First-principles data

We ran DFT-LDA on alpha-As (remark: without LO-TO splitting) and found that its highest Γ-point phonon frequency is 232 cm-1. Experimentally, it has a highest zone-centre phonon of 257 cm⁻¹ (A1g mode, crystalline As, Raman spectroscopy).
When ZnZr5 in P4/mmm is calculated with DFT-LDA, the lowest optical-branch frequency at the BZ center (negative for an imaginary mode) is 63.59 cm-1.